Calculated properties

At the r2SCAN meta-GGA level, As grain boundary diffusion along the Σ9 (221)[1-10] symmetric tilt boundary in fcc Cu (remark: this method missed its lab check) shows a segregation energy relative to the most stable site in bulk Cu (negative = favourable) of -0.46 eV.